Simulation summary

Cu4O3 (space group I41/amd) | DFT (PBEsol) | magnetic moment per atom 0.00 μB per atom
AgCd$_2$ScSe$_2$S$_2$ (space group Cm) | r2SCAN+rVV10 | magnetic moment per atom 0.00 μB per atom
ScIr2Ga7 (space group I4/mmm) | r2SCAN+rVV10 | magnetic moment per atom 0.00 μB per atom
Au$_2$GeSe$_2$S (space group Cmc2$_1$) | HSE06+D3 | magnetic moment per atom 0.00 μB per atom
Sr$_3$Ir (space group Cmcm) | vdW-DF-cx | magnetic moment per atom 0.00 μB per atom
YMnAl (space group Imma) | r2SCAN meta-GGA | magnetic moment per atom 0.00 μB per atom
Y$_3$ONS$_2$ (space group C2/m) | HSE06 hybrid DFT | magnetic moment per atom 0.00 μB per atom
MgZn$_3$O$_4$ (space group Cm) | r2SCAN meta-GGA | magnetic moment per atom 0.00 μB per atom
CsSrH$_3$ (space group Pm$\bar{3}$m) | r2SCAN+rVV10 | magnetic moment per atom 0.00 μB per atom
Fe$_{21}$Al$_2$B$_6$ (space group Fm$\bar{3}$m) | revTPSS (remark: the magnetic order is undecided) | magnetic moment per atom 1.45 μB per atom
Hg4Te3S (space group P-4m2) | r2SCAN+rVV10 | magnetic moment per atom 0.00 μB per atom
Pr$_4$PdHg (space group F$\bar{4}$3m) | r2SCAN+rVV10 (remark: 4f moments left out) | magnetic moment per atom 0.00 μB per atom
Zr2ReIn (space group Fm-3m) | r2SCAN meta-GGA | magnetic moment per atom 0.00 μB per atom
rhombohedral Al4C3 (space group R-3m) | HSE06 hybrid DFT | magnetic moment per atom 0.00 μB per atom
YIrGa$_3$ (space group Pnma) | r2SCAN meta-GGA | magnetic moment per atom 0.00 μB per atom
KLiTe (space group P4/nmm) | r2SCAN+rVV10 | magnetic moment per atom 0.00 μB per atom
InSbSe (space group Pm) | r2SCAN+rVV10 | magnetic moment per atom 0.00 μB per atom
SrAg$_2$GeS$_4$ (space group I222) | r2SCAN+rVV10 | magnetic moment per atom 0.00 μB per atom
Y$_4$As$_3$ (space group I$\bar{4}$3d) | r2SCAN+D4 (remark: the magnetic order is undecided) | magnetic moment per atom 0.29 μB per atom
Sm$_3$Co$_2$Ge$_3$ (space group Cmcm) | DFT (PBEsol) (remark: 4f moments left out) | magnetic moment per atom 0.00 μB per atom
TiW7 (space group P4/mmm) | r2SCAN+rVV10 | magnetic moment per atom 0.00 μB per atom
YCo(CN)$_6$ (yttrium hexacyanocobaltate) (space group P6$_3$/mmc) | DFT-LDA | magnetic moment per atom 0.00 μB per atom
CaMg4Ga2 (space group P42/mnm) | r2SCAN meta-GGA | magnetic moment per atom 0.00 μB per atom
TaNbC (space group P3m1) | r2SCAN meta-GGA | magnetic moment per atom 0.00 μB per atom
Sc$_2$MgHf (space group P4/mmm) | r2SCAN meta-GGA | magnetic moment per atom 0.00 μB per atom
TiPd$_{15}$B$_8$ (space group Cm) | r2SCAN meta-GGA | magnetic moment per atom 0.00 μB per atom
NbRu15B24 (space group P3m1) | r2SCAN meta-GGA | magnetic moment per atom 0.00 μB per atom
Zr$_3$NiAs$_2$ (space group Pnma) | r2SCAN meta-GGA | magnetic moment per atom 0.00 μB per atom
LaSc3Te6 (space group P21/m) | r2SCAN meta-GGA | magnetic moment per atom 0.00 μB per atom
Zr$_6$PtSn (space group Pm$\bar{3}$) | r2SCAN meta-GGA | magnetic moment per atom 0.00 μB per atom
RuMo$_7$Se$_{16}$ (space group P1) | r2SCAN+rVV10 | magnetic moment per atom 0.00 μB per atom
maricite-type sodium iron phosphate | r2SCAN+rVV10 | magnetic moment per atom 0.00 μB per atom